Simulation summary

Q: What does r²SCAN+D3(BJ) give for Au2Zn3 (space group R-3m, No. 166)?
A: The density of states within about 0.2 eV of the Fermi energy is 0.202 states/eV per atom.

Task: estimate the TASK result for In4BSb5 (space group R3m, No. 160).
Answer: density of states within about 0.2 eV of the Fermi energy 0.062 states/eV per atom

Task: estimate the DFT-PBEsol result for Nb2Si3C5 (space group P3m1, No. 156).
Answer: density of states within about 0.2 eV of the Fermi energy 0.388 states/eV per atom, G_VRH 97.35 GPa, Hill Young's modulus E_H 252.0 GPa, elastic tensor component C11 384.6 GPa, elastic tensor component C12 117.4 GPa and elastic tensor component C13 111.9 GPa

Task: estimate the DFT-HSE06 result for Ti2SiGe (space group Amm2, No. 38).
Answer: density of states within about 0.2 eV of the Fermi energy 0.280 states/eV per atom and mean Fermi speed 3.419 10⁵ m/s

Task: estimate the WC result for MgPdCuGa (space group F-43m, No. 216) (in the MgPdCuSi lattice).
Answer: density of states within about 0.2 eV of the Fermi energy 0.291 states/eV per atom and mean Fermi speed 11.01 10⁵ m/s

Q: What does DFT-PBEsol give for Hf2TaN (space group Cmmm)?
A: The density of states within about 0.2 eV of the Fermi energy is 0.424 states/eV per atom, the direction-averaged ω_p is 3.991 eV and the ρ_0λ averaged over transport directions is 16.21 10⁻¹⁶ Ω m².

Q: What does DFT-HSE06 give for Mg2Cu3Sb (space group P-3m1)?
A: The density of states within about 0.2 eV of the Fermi energy is 0.230 states/eV per atom, the elastic tensor component C11 is 108.8 GPa, the elastic tensor component C12 is 61.11 GPa, the elastic tensor component C13 is 48.43 GPa, the elastic tensor component C33 is 101.0 GPa and the elastic tensor component C44 is -3.50 GPa.

Q: What does DFT-HSE06 give for HfRhP (space group P-62m, No. 189)?
A: The density of states within about 0.2 eV of the Fermi energy is 0.268 states/eV per atom.

Q: What does DFT-r2SCAN give for LaPd2Au4 (space group I4/mmm, No. 139)?
A: The density of states within about 0.2 eV of the Fermi energy is 0.367 states/eV per atom.

Task: estimate the DFT-PBEsol result for Zr4CN3 (space group Pmmm).
Answer: density of states within about 0.2 eV of the Fermi energy 0.315 states/eV per atom, G_VRH 170.4 GPa, Hill Young's modulus E_H 420.0 GPa, Poisson's ratio ν_H in the Hill approximation 0.232, isotropic aggregate V_P 8.221 km/s and v_t (polycrystal) 4.856 km/s

Task: estimate the TASK result for W2Ta (space group Cmcm, No. 63) (in the W2Mo lattice).
Answer: density of states within about 0.2 eV of the Fermi energy 0.363 states/eV per atom

Task: estimate the DFT-PBEsol result for Y3PtZn2 (space group P-3m1, No. 164).
Answer: density of states within about 0.2 eV of the Fermi energy 0.590 states/eV per atom, G_VRH 38.18 GPa, Hill Young's modulus E_H 99.55 GPa, elastic tensor component C11 141.6 GPa, elastic tensor component C12 61.88 GPa and elastic tensor component C13 52.62 GPa